{"compound": "MgMn2F6", "space_group": "R-3", "method": "r2SCAN+U", "volume [Å³/atom]": 15.0}